Computed values

PBE+D3(BJ) predicts that WSSe in No. 164 (-1% biaxial strain parallel to (0001)) has a strain component in the direction normal to (0001) of 0.362 %.

LDA predicts that AlGaNAs in No. 160 has an E_f of -0.39 eV/atom.